Formula & Symmetry & Case & Theory & Remark & Frequency of the lowest phonon-scattering resonance, sharp or broad, determined from scattering phase shifts [THz] \\
\hline
3C-SiC & F$\bar{4}$3m, No. 216 & Zn substituting for C, net charge: +1, number of unpaired electrons: 3 & HSE06 (partly with r2SCAN force constants) + T-matrix & not checked against measurements; the defect's scattering is probably a little low; a charged defect's resonance can depend on the cell's size; leaves out scattering by the defect's spin or reorientation; from a small supercell, whose images affect the defect strongly & 4.0 \\